Simulation summary

Formula, Space group, Theory, Result
La₂CeP₃, "P-3m1, #164", r²SCAN+rVV10, magnetic moment 0.14 μB/atom
La₂Bi₂Ti₃O₁₂, "I4/mmm, #139", r2SCAN, "electrons per atom (filled shells, La 5d) 1.1; band centre from the valence band top (filled shells, La 5d) -2.71 eV; electrons per atom (filled shells, La 4f) 0.2; band centre from the valence band top (filled shells, La 4f) -1.65 eV; electrons per atom (filled shells, Bi 6s) 1.8; band centre from the valence band top (filled shells, Bi 6s) -8.46 eV"
C₂₀H₂₂Cl₂N₂O₆PdS₂, "P-1, #2", r²SCAN+rVV10, field gradient Vzz (N) -2.57 ×10²¹ V/m²; field gradient's asymmetry (N) 0.05; quadrupole coupling size (N) 1.27 MHz; highest NQR line (N) 0.968 MHz; field gradient Vzz (S) -19.2 ×10²¹ V/m²; field gradient's asymmetry (S) 0.12
LaTh₃N₄, "Cmmm, #65", r2SCAN, absorption of a small sphere in water (400 to 700 nm) 35 μm²/μm³; absorption of a small sphere in water (700 to 1350 nm) 10 μm²/μm³